Formula; Symmetry; Case; Functional; Remark; Result
Sb4O5Br2; P21/c; neutral H in an interstitial position, 44-atom cell, chemical potentials of the pure elements; r2SCAN meta-GGA; -; defect formation energy 1.64 eV
yttrium palladium aluminum silicide Y3PdAl3Si2; P-62m; (10-10) facet, d_slab = 5.9 Å; HSE06 hybrid DFT; -; calculated band gap 0.00 eV
BiSbS3; C2/m; -; PET-MAD-S 1.6+D3(BJ) (machine-learned potential); -; energy of formation -0.41 eV/atom
magnesium yttrium scandium selenide MgY3Sc3Se8; R-3m; neutral Sc vacancy, 30-site supercell; HSE06 hybrid DFT; -; density of states within about 0.4 eV of the Fermi level 0.218 states/eV per atom
LaIr; P63/mmc; -; GGA-PBEsol; -; energy of formation -0.63 eV/atom
CaHgBr2; R-3m; (11-20) surface, 10.4 Å film; r2SCAN meta-GGA; -; calculated smallest direct gap 2.900 eV
Sr-In-Bi compound SrIn2Bi; Pmmn; -; rev-vdW-DF2; -; density of states within about 0.2 eV of the Fermi level 0.346 states/eV per atom
Hf-Co-Zn compound HfCo6Zn5; -; film with its surfaces parallel to the (010) planes, around 12 Å thick, {110} surface in the parent cubic setting, substitutional In on the outermost Zn sites; WC; doubtful; "spin polarisation near the Fermi level -42.35 %; largest spin moment on one atom 0.295 μB"
Sc3AlN4; P-43m; -; r2SCAN0; -; volume 13.3 Å³/atom
Be2H4BNO3F2; R3; Sn substituting for B, site fraction 1/4; r2SCAN+D3(BJ); -; substitution energy 5.29 eV
W4MoO12; I4/mmm; Ta substituting for W, 1 in 8; HSE06 hybrid DFT; doubtful: the cells may differ in a second way, such as a distortion that only some of them made, so their differences needn't come from the stated change; substitution energy -3.47 eV
tungsten phosphide WP2; Cmc21; Co substituting for W, site fraction 1/12; r2SCAN meta-GGA; -; density of states within about 0.4 eV of the Fermi level 0.212 states/eV per atom
hafnium iridium arsenide Hf4IrAs; P4/mcc; (101) facet, d_slab = 4.2 Å; r2SCAN+rVV10; -; density of states within about 0.2 eV of the Fermi level 0.867 states/eV per atom
francium potassium iodide FrKI2; R-3m; (11-20) facet, d_slab = 13.0 Å; TPSS; -; ionization energy 5.19 eV
gold iodide AuI; Fddd; -; rVV10; -; "calculated widest gap near the Fermi level 1.814 eV; calculated gap between filled and empty levels 1.814 eV"
Hf-In-Sn compound Hf4InSn; P4/mcc; Ta substituting for Hf, site fraction 1/16; GGA-PBEsol; -; density of states within about 0.4 eV of the Fermi level 0.661 states/eV per atom